Calculated properties

We ran PBEsol+DMFT on 1T-NbSe2 and found that its maximum dynamically screened moment of a d shell in the paramagnetic state is 0.179 Bohr magnetons, its maximum instantaneous local moment of a d shell is 1.715 Bohr magnetons and its ratio of the quasiparticle effective mass to the band mass is 1.131.

We ran PET-OMat-S (machine-learned potential) on Cd2GaLiS4 [I-42m] (-3% biaxial strain in the (001) plane) and found that its frequency of the lowest Γ-point optical mode (negative values denote imaginary frequencies) is 63.63 cm⁻¹.

When CaGeInRh3 [P-6m2] is calculated with GGA-PBEsol, the K_0 is 130 GPa.

When HKRb2Te [P4/mmm] is calculated with HISS+SOC, the theoretical band gap E_g is 3.3 eV.

When CdZn3S3Te [Cm] (+1.5% uniaxial strain along [100]) is calculated with GGA-PBEsol, the energy difference ΔE with respect to the unstrained lattice is 1.074 meV atom⁻¹ and the uniaxial stress (tension positive) is 1.025 GPa.

When ScNb2Ru3 [P4/mmm] is calculated with rev-vdW-DF2, the average volume per atom is 16 Å3/atom.

We ran MACE-MPA-0 (machine-learned potential) on HfZrTi2As2 [I4mm] and found that its average volume per atom is 17 Å3/atom.

We ran GGA-PBEsol on Fe2Ni [Fd-3m] and found that its net magnetic moment μ is 1.6 Bohr magnetons per atom.

We ran SevenNet-l3i5 (machine-learned potential) on Nb3VC2Si2 [Pm] and found that its K_0 is 172 GPa.

We ran r²SCAN on FeNiPt2 [P4/mmm] (-2.25% uniaxial strain along [001]) and found that its lattice parameter a is 3.886 Å, its cell length c is 3.559 Å, its ρ is 15.59 g/cc, its nearest-neighbor distance averaged over all atoms is 2.635 Å, its shortest Ni–neighbor distance in the first coordination shell is 2.635 Å and its first-shell Ni bond distance (max.) is 2.748 Å. In experiments on unstrained FeNiPt2 (ferronickelplatinum, P4/mmm), a = 3.871, c = 3.635 Å and the density is 15.39 g/cm³ (calculated from X-ray cell).

We ran GGA-PBEsol on CaRhCoP2 [I-4m2] (+1.5% shear strain between [110] and [001]) (remark: without LO-TO splitting) and found that its highest Γ-point phonon frequency is 376 cm⁻¹.

When magnesite (MgCO3) [R-3c] (+0.75% biaxial strain in the (0001) plane) is calculated with GGA-PBEsol, the lattice parameter a is 4.683 Å, the cell length c is 14.79 Å, the ρ is 2.989 g/cc, the nearest-neighbor distance averaged over all atoms is 1.457 Å, the shortest O–neighbor distance in the first coordination shell is 1.294 Å and the first-shell O bond distance (max.) is 1.294 Å. In experiments on unstrained MgCO3 (magnesite, R-3c), a = 4.633, c = 15.016 Å (synthetic) and the density is 3.04 g/cm³.

We ran GFN1-xTB (tight binding) on AlBGa3P5 [R3m] and found that its frequency of the lowest Γ-point optical mode (negative values denote imaginary frequencies) is 55.68 cm⁻¹.

When Al3InN6Sc2 [P-3m1] is calculated with GAM, the elastic stiffness constant C13 is 78.66 GPa, the elastic stiffness constant C33 is 451.4 GPa, the elastic stiffness constant C44 is 105.6 GPa, the ν (Hill average) is 0.259, the v_L (polycrystal) is 8.431 km s⁻¹ and the v_t (polycrystal) is 4.808 km s⁻¹.

We ran BEEF-vdW on CoNiCu [P4mm] and found that its enthalpy of formation is 0.1 eV atom⁻¹.

We ran SevenNet-0 (machine-learned potential) on Ga4Ir2Sc [R-3m] and found that its K_0 is 140 GPa.

We ran GGA-PBEsol on AgCd2Fe [P4/mmm] (+2% biaxial strain in the (001) plane) and found that its frequency of the lowest Γ-point optical mode (negative values denote imaginary frequencies) is 86.67 cm⁻¹.

We ran PET-MAD-S 1.6 (machine-learned potential) on Mg2S3TeZn2 [P3m1] (at 6 GPa) and found that its average volume per atom is 21 Å3/atom.

We ran DFT-LDA on PtSi2 [Fm-3m] and found that its average volume per atom is 16 Å3/atom.

We ran r²SCAN+D4+SOC on Cd2STe3Zn2 [C2] and found that its m_h* (harmonic average over directions) is 0.218 mₑ and its ΔE_mix vs. I-42m Zn4STe3 and I-42m Cd4STe3 is 3.252 meV atom⁻¹.

When KLaO6Ti2 [C2/m] is calculated with HSE06+BSE (remark: doubtful), the binding energy E_bind of the lowest momentum-direct exciton is 1.225 eV, the first bright exciton energy E_X is 3.987 eV and the index of refraction at 589 nm (excitons included) is 1.977.

When Ca2PdO4 [Cmmm] is calculated with r²SCAN+D3(BJ)-ATM, the average volume per atom is 14 Å3/atom.

We ran HSE on BrCl3Se2Sr4 [Cm] (on the lattice of Sr4Te2BrCl3) and found that its theoretical smallest direct gap is 4.138 eV.

We ran PET-OMat-S (machine-learned potential) on Al2IrY [Cmcm] and found that its average volume per atom is 19 Å3/atom.

We ran r²SCAN+D3(BJ) on Pt3S4Se2 [C2/m] and found that its mean Se–neighbor distance (3 nearest neighbors) is 2.496 Å.

When Ag3Co2 [R-3m] is calculated with EAM (force field), the frequency of the lowest Γ-point optical mode (negative values denote imaginary frequencies) is 55.07 cm⁻¹.

We ran rSCAN on BaO9Sr2Y4 [R3] (remark: doubtful: it includes the strain energy of another functional's geometry) and found that its ΔE_mix vs. R3 Sr3Y4O9 and R3 Ba3Y4O9 is 2.241 meV atom⁻¹.

We ran HISS+SOC on Hf2IrAg [P4/mmm] and found that its theoretical band gap E_g is 0.0 eV.

We ran GGA-PBEsol on rhombohedral KNbO3 [R3m] and found that its highest zone-center phonon frequency of the computed cell is 887.9 cm⁻¹.

We ran GGA-PBEsol on PtTi2 [I4/mmm] and found that its K_0 is 177 GPa.

When Nb3SeTe8 [C2/m] (+3.38% shear strain between [100] and [010]) is calculated with r²SCAN+D3(BJ), the near-Fermi-level density of states (DOS, window half-width ≈ 0.4 eV) is 0.636 states/eV per atom, the energy difference ΔE with respect to the unstrained lattice is 1.180 meV atom⁻¹ and the τ_shear is 0.400 GPa.

When CaCu2Sn [R-3m] (on the lattice of CaPd2Sn) is calculated with GGA-PBEsol, the near-Fermi-level density of states (DOS, window half-width ≈ 0.2 eV) is 0.257 states/eV per atom, the ħω_p (directional average) is 4.355 eV, the in-plane Drude plasma frequency is 5.009 eV, the c-axis Drude plasma frequency is 2.592 eV, the orientation-averaged ρλ product is 22.15 10⁻¹⁶ Ω m² and the (ρλ)_ab is 17.10 10⁻¹⁶ Ω m².